At the DFT-r2SCAN level, B2 ScRu (space group Pm3̄m) shows a bulk modulus of 152 GPa. At the r2SCAN+rVV10 level, As2 Cu2 Ge3 Te2 (space group Pc) (wavelength: 1064, thickness: 10) shows a yellowness b* of -4, a chroma C* of 5, a share of sunlight that a flat surface absorbs of 62 %, a transmittance of daylight through a film 10 nm thick of 49 %, a width of the hyperbolic range of photon energy of 1.03 eV and a contrast of the reflectance between polarisations at 1064 nm of 60 points.